First-principles data

MgZn7Se8 in F-43m, Y on Mg's site, an ordered alloy | r2SCAN | yttrium Bader net charge at a total defect charge of +1: 1.93 e
Y on W's site beside an adatom of H in free-standing monolayer 2H-WS2 | HSE06 (remark: the same atoms are lower as another defect; such sites, shapes and spins missed their lab check) | net Bader charge of Y in the -2 charge state: 1.71 e | separation between the H atom and its closest neighbour, S, for q = -2: 1.41 Å | net Bader charge of H in the -2 charge state: 0.03 e